We ran r2SCAN+rVV10 on the band of the Mo-O stretch of O bonded to Mo and Si (mixed with the Si-O stretch of O bonded to Mo and Si; bend of OH bonded to Si; one mode per cell) at the reacting site after the step O-H* + MoCl5 → O-MoCl4* + HCl on α-cristobalite SiO2(101) with 4.9 single silanols per nm² (1.6 nm² cell) (remark: such values missed their lab check in r2SCAN+rVV10; the product may have lower forms) and found that its harmonic wavenumber is 961 cm-1.